At the r²SCAN level, monoclinic MnTi6S12 in C2/m shows a Drude plasma frequency of 1.77 eV, an rms electron group velocity at E_F of 2.48 ×10⁵ m/s, a product of resistivity and mean free path of 41.2 ×10⁻¹⁶ Ω m², a minimum unscreened plasma frequency of 0.85 eV, a largest principal value of ω_p of 2.10 eV and a resistivity × MFP along the best axis of 29.4 ×10⁻¹⁶ Ω m².
At the r²SCAN level, Ba2InZrO6 in P4/mmm shows a Drude plasma frequency of 1.88 eV, an rms electron group velocity at E_F of 2.06 ×10⁵ m/s, a product of resistivity and mean free path of 30.4 ×10⁻¹⁶ Ω m², a minimum unscreened plasma frequency of 1.83 eV, a largest principal value of ω_p of 1.96 eV and a resistivity × MFP along the best axis of 28.6 ×10⁻¹⁶ Ω m².
According to r²SCAN, orthorhombic W3PdB3 in Cmcm has a Drude plasma frequency of 4.20 eV, an rms electron group velocity at E_F of 5.15 ×10⁵ m/s, a product of resistivity and mean free path of 15.4 ×10⁻¹⁶ Ω m², a minimum unscreened plasma frequency of 4.12 eV, a largest principal value of ω_p of 4.26 eV and a resistivity × MFP along the best axis of 14.2 ×10⁻¹⁶ Ω m².
At the r²SCAN level, orthorhombic Ag4Ga in Fdd2 shows a Drude plasma frequency of 6.19 eV, an rms electron group velocity at E_F of 10.2 ×10⁵ m/s, a product of resistivity and mean free path of 13.8 ×10⁻¹⁶ Ω m², a minimum unscreened plasma frequency of 5.82 eV, a largest principal value of ω_p of 6.43 eV and a resistivity × MFP along the best axis of 12.7 ×10⁻¹⁶ Ω m².
At the r2SCAN+U level, orthorhombic Ag3CrF8 in C222 shows a Drude plasma frequency of 0.35 eV, an rms electron group velocity at E_F of 1.02 ×10⁵ m/s, a product of resistivity and mean free path of 461 ×10⁻¹⁶ Ω m², a minimum unscreened plasma frequency of 0.12 eV, a largest principal value of ω_p of 0.49 eV and a resistivity × MFP along the best axis of 242 ×10⁻¹⁶ Ω m².
According to r²SCAN, tetragonal Y2Co2B2CN in P4mm has a Drude plasma frequency of 2.86 eV, an rms electron group velocity at E_F of 2.93 ×10⁵ m/s, a product of resistivity and mean free path of 19.0 ×10⁻¹⁶ Ω m², a minimum unscreened plasma frequency of 1.74 eV, a largest principal value of ω_p of 3.27 eV and a resistivity × MFP along the best axis of 14.2 ×10⁻¹⁶ Ω m².
According to r²SCAN, monoclinic PtSbP in P2_1/c has a Drude plasma frequency of 1.58 eV, an rms electron group velocity at E_F of 4.81 ×10⁵ m/s, a product of resistivity and mean free path of 97.8 ×10⁻¹⁶ Ω m², a minimum unscreened plasma frequency of 1.46 eV, a largest principal value of ω_p of 1.78 eV and a resistivity × MFP along the best axis of 82.1 ×10⁻¹⁶ Ω m².
According to r²SCAN, monoclinic LaCoIn in C2/m has a Drude plasma frequency of 1.94 eV, an rms electron group velocity at E_F of 2.54 ×10⁵ m/s, a product of resistivity and mean free path of 35.5 ×10⁻¹⁶ Ω m², a minimum unscreened plasma frequency of 1.38 eV, a largest principal value of ω_p of 2.27 eV and a resistivity × MFP along the best axis of 26.4 ×10⁻¹⁶ Ω m².
According to r²SCAN, orthorhombic NbW5Mo6 in Immm has a Drude plasma frequency of 6.25 eV, an rms electron group velocity at E_F of 7.32 ×10⁵ m/s, a product of resistivity and mean free path of 9.92 ×10⁻¹⁶ Ω m², a minimum unscreened plasma frequency of 6.10 eV, a largest principal value of ω_p of 6.36 eV and a resistivity × MFP along the best axis of 9.57 ×10⁻¹⁶ Ω m².
At the r²SCAN level, Nb2CuZn in P4/mmm shows a Drude plasma frequency of 5.48 eV, an rms electron group velocity at E_F of 4.56 ×10⁵ m/s, a product of resistivity and mean free path of 8.25 ×10⁻¹⁶ Ω m², a minimum unscreened plasma frequency of 4.44 eV, a largest principal value of ω_p of 5.94 eV and a resistivity × MFP along the best axis of 6.90 ×10⁻¹⁶ Ω m².
According to r²SCAN, tetragonal CaRh4P2 in P4_2/mnm has a Drude plasma frequency of 4.22 eV, an rms electron group velocity at E_F of 4.89 ×10⁵ m/s, a product of resistivity and mean free path of 13.9 ×10⁻¹⁶ Ω m², a minimum unscreened plasma frequency of 3.26 eV, a largest principal value of ω_p of 5.67 eV and a resistivity × MFP along the best axis of 7.79 ×10⁻¹⁶ Ω m².
According to r²SCAN, Sr2AgAu4Zn3 in P-4m2 has a Drude plasma frequency of 5.27 eV, an rms electron group velocity at E_F of 7.43 ×10⁵ m/s, a product of resistivity and mean free path of 14.2 ×10⁻¹⁶ Ω m², a minimum unscreened plasma frequency of 4.46 eV, a largest principal value of ω_p of 5.64 eV and a resistivity × MFP along the best axis of 12.5 ×10⁻¹⁶ Ω m².
At the r²SCAN level, U2RuGa8 in P4/mmm shows a Drude plasma frequency of 3.16 eV, an rms electron group velocity at E_F of 4.62 ×10⁵ m/s, a product of resistivity and mean free path of 25.0 ×10⁻¹⁶ Ω m², a minimum unscreened plasma frequency of 2.31 eV, a largest principal value of ω_p of 3.50 eV and a resistivity × MFP along the best axis of 21.0 ×10⁻¹⁶ Ω m².
At the r²SCAN level, Zr6C2N in P42/mnm shows a Drude plasma frequency of 3.51 eV, an rms electron group velocity at E_F of 3.34 ×10⁵ m/s, a product of resistivity and mean free path of 14.9 ×10⁻¹⁶ Ω m², a minimum unscreened plasma frequency of 3.36 eV, a largest principal value of ω_p of 3.78 eV and a resistivity × MFP along the best axis of 13.6 ×10⁻¹⁶ Ω m².
According to r²SCAN, monoclinic MgPt2Zn6 in C2/m has a Drude plasma frequency of 6.31 eV, an rms electron group velocity at E_F of 9.98 ×10⁵ m/s, a product of resistivity and mean free path of 12.8 ×10⁻¹⁶ Ω m², a minimum unscreened plasma frequency of 5.63 eV, a largest principal value of ω_p of 6.99 eV and a resistivity × MFP along the best axis of 11.0 ×10⁻¹⁶ Ω m².
At the r²SCAN level, monoclinic V8Ga2P in C2/m shows a Drude plasma frequency of 1.85 eV, an rms electron group velocity at E_F of 1.57 ×10⁵ m/s, a product of resistivity and mean free path of 24.2 ×10⁻¹⁶ Ω m², a minimum unscreened plasma frequency of 1.20 eV, a largest principal value of ω_p of 2.37 eV and a resistivity × MFP along the best axis of 15.1 ×10⁻¹⁶ Ω m².
At the r²SCAN level, tetragonal TaNb14Rh in P4/mmm shows a Drude plasma frequency of 6.53 eV, an rms electron group velocity at E_F of 5.32 ×10⁵ m/s, a product of resistivity and mean free path of 6.63 ×10⁻¹⁶ Ω m², a minimum unscreened plasma frequency of 6.53 eV, a largest principal value of ω_p of 6.55 eV and a resistivity × MFP along the best axis of 6.58 ×10⁻¹⁶ Ω m².
At the r²SCAN level, orthorhombic VCr2Mn in Immm shows a Drude plasma frequency of 3.02 eV, an rms electron group velocity at E_F of 5.29 ×10⁵ m/s, a product of resistivity and mean free path of 29.4 ×10⁻¹⁶ Ω m², a minimum unscreened plasma frequency of 2.46 eV, a largest principal value of ω_p of 3.68 eV and a resistivity × MFP along the best axis of 19.3 ×10⁻¹⁶ Ω m².
At the r2SCAN+rVV10 level, cubic La4As3 in I-43d shows a Drude plasma frequency of 2.26 eV, an rms electron group velocity at E_F of 2.24 ×10⁵ m/s and a product of resistivity and mean free path of 22.6 ×10⁻¹⁶ Ω m².
According to r²SCAN, tetragonal Ca2Zn4GaSi3 in P-4m2 has a Drude plasma frequency of 4.41 eV, an rms electron group velocity at E_F of 8.35 ×10⁵ m/s, a product of resistivity and mean free path of 24.3 ×10⁻¹⁶ Ω m², a minimum unscreened plasma frequency of 1.62 eV, a largest principal value of ω_p of 5.28 eV and a resistivity × MFP along the best axis of 17.5 ×10⁻¹⁶ Ω m².
At the r²SCAN level, tetragonal HfZr2Pt in P4/mmm shows a Drude plasma frequency of 4.13 eV, an rms electron group velocity at E_F of 3.81 ×10⁵ m/s, a product of resistivity and mean free path of 11.9 ×10⁻¹⁶ Ω m², a minimum unscreened plasma frequency of 3.30 eV, a largest principal value of ω_p of 4.49 eV and a resistivity × MFP along the best axis of 10.2 ×10⁻¹⁶ Ω m².
According to r²SCAN, monoclinic Sc6CO3N2 in C2/m has a Drude plasma frequency of 4.96 eV, an rms electron group velocity at E_F of 7.08 ×10⁵ m/s, a product of resistivity and mean free path of 14.5 ×10⁻¹⁶ Ω m², a minimum unscreened plasma frequency of 4.47 eV, a largest principal value of ω_p of 5.25 eV and a resistivity × MFP along the best axis of 13.5 ×10⁻¹⁶ Ω m².
According to r²SCAN, tetragonal Hf4NbAl3 in P4/mmm has a Drude plasma frequency of 2.24 eV, an rms electron group velocity at E_F of 3.68 ×10⁵ m/s, a product of resistivity and mean free path of 38.6 ×10⁻¹⁶ Ω m², a minimum unscreened plasma frequency of 2.02 eV, a largest principal value of ω_p of 2.62 eV and a resistivity × MFP along the best axis of 29.2 ×10⁻¹⁶ Ω m².
According to r²SCAN, monoclinic In5Sn in C2/m has a Drude plasma frequency of 8.65 eV, an rms electron group velocity at E_F of 12.9 ×10⁵ m/s, a product of resistivity and mean free path of 8.91 ×10⁻¹⁶ Ω m², a minimum unscreened plasma frequency of 8.14 eV, a largest principal value of ω_p of 9.23 eV and a resistivity × MFP along the best axis of 7.85 ×10⁻¹⁶ Ω m².
According to r²SCAN, Ce2CrN3 in Immm has a Drude plasma frequency of 1.51 eV, an rms electron group velocity at E_F of 1.78 ×10⁵ m/s, a product of resistivity and mean free path of 39.6 ×10⁻¹⁶ Ω m², a minimum unscreened plasma frequency of 0.27 eV, a largest principal value of ω_p of 2.12 eV and a resistivity × MFP along the best axis of 21.7 ×10⁻¹⁶ Ω m².
According to r²SCAN, tetragonal TiFeGe2 in P4/nmm has a Drude plasma frequency of 2.93 eV, an rms electron group velocity at E_F of 3.35 ×10⁵ m/s, a product of resistivity and mean free path of 21.8 ×10⁻¹⁶ Ω m², a minimum unscreened plasma frequency of 1.00 eV, a largest principal value of ω_p of 3.51 eV and a resistivity × MFP along the best axis of 15.4 ×10⁻¹⁶ Ω m².
According to r²SCAN, rhombohedral LaPd4In2Ga in R-3m has a Drude plasma frequency of 5.13 eV, an rms electron group velocity at E_F of 6.44 ×10⁵ m/s, a product of resistivity and mean free path of 12.9 ×10⁻¹⁶ Ω m², a minimum unscreened plasma frequency of 3.58 eV, a largest principal value of ω_p of 5.75 eV and a resistivity × MFP along the best axis of 10.2 ×10⁻¹⁶ Ω m².
According to r²SCAN, VW in Cmmm has a Drude plasma frequency of 7.17 eV, an rms electron group velocity at E_F of 5.47 ×10⁵ m/s, a product of resistivity and mean free path of 5.95 ×10⁻¹⁶ Ω m², a minimum unscreened plasma frequency of 7.05 eV, a largest principal value of ω_p of 7.35 eV and a resistivity × MFP along the best axis of 5.60 ×10⁻¹⁶ Ω m².
At the r²SCAN level, tetragonal La2PdPt3Ga4 in P-4m2 shows a Drude plasma frequency of 4.13 eV, an rms electron group velocity at E_F of 4.53 ×10⁵ m/s, a product of resistivity and mean free path of 13.9 ×10⁻¹⁶ Ω m², a minimum unscreened plasma frequency of 2.48 eV, a largest principal value of ω_p of 4.75 eV and a resistivity × MFP along the best axis of 10.6 ×10⁻¹⁶ Ω m².
According to r²SCAN, V2Ni4Pt3 in P-1 has a Drude plasma frequency of 2.86 eV, an rms electron group velocity at E_F of 1.94 ×10⁵ m/s, a product of resistivity and mean free path of 13.0 ×10⁻¹⁶ Ω m², a minimum unscreened plasma frequency of 2.67 eV, a largest principal value of ω_p of 3.05 eV and a resistivity × MFP along the best axis of 11.8 ×10⁻¹⁶ Ω m².
At the r²SCAN level, orthorhombic Ag3SeF8 in C222 shows a Drude plasma frequency of 0.45 eV, an rms electron group velocity at E_F of 0.48 ×10⁵ m/s, a product of resistivity and mean free path of 175 ×10⁻¹⁶ Ω m², a minimum unscreened plasma frequency of 0.14 eV, a largest principal value of ω_p of 0.72 eV and a resistivity × MFP along the best axis of 75.4 ×10⁻¹⁶ Ω m².
According to r²SCAN, orthorhombic LaRuSn in Pnma has a Drude plasma frequency of 3.27 eV, an rms electron group velocity at E_F of 3.85 ×10⁵ m/s, a product of resistivity and mean free path of 19.1 ×10⁻¹⁶ Ω m², a minimum unscreened plasma frequency of 2.79 eV, a largest principal value of ω_p of 3.97 eV and a resistivity × MFP along the best axis of 12.4 ×10⁻¹⁶ Ω m².